{"formula": "orthorhombic Ca2ZnO3", "sg": "Immm, No. 71", "xc": "LDA", "Debye temperature from elastic wave velocities [K]": 478.3}
{"formula": "rhombohedral Hf2Zr2TiO10", "sg": "R3m, No. 160", "xc": "PBEsol", "electron band mass [m_e]": 3.03}
{"formula": "FeRu3Al12", "sg": "Amm2", "case": "-2.25% biaxial strain in the (001) plane, other dimensions held", "xc": "SG4", "energy difference ΔE with respect to the unstrained lattice [meV atom⁻¹]": 15.70, "direction-averaged in-plane stress σ_ip (positive for tension) [GPa]": -6.957}
{"formula": "orthorhombic AuAsS", "sg": "Pca21, No. 29", "xc": "HSE06+D3", "computed E_g (direct) [eV]": 1.289}
{"formula": "orthorhombic Fr3RbCu4", "sg": "Pmmm, No. 47", "xc": "PET-MAD-S 1.6 (machine-learned potential)", "mean atomic volume [Å³/atom]": 40.2}
{"formula": "ZnLuAlSe4", "sg": "I-4", "xc": "r2SCAN", "median energy of optical excitations [eV]": 5.912}
{"formula": "tetragonal CaRuC", "sg": "P4/nmm, No. 129", "xc": "r2SCAN+SOC", "mean atomic volume [Å³/atom]": 19.0}
{"formula": "cubic Ca3CoO", "sg": "Pm-3m, No. 221", "xc": "PET-OMat-S (machine-learned potential)", "Hill-averaged shear modulus G_H [GPa]": 28.38, "isotropic Young's modulus in the Voigt–Reuss–Hill (VRH) scheme [GPa]": 69.50, "single-crystal elastic constant C11 [GPa]": 73.05, "single-crystal elastic constant C12 [GPa]": 26.56, "single-crystal elastic constant C44 [GPa]": 32.43, "isotropic Poisson ratio (VRH)": 0.225}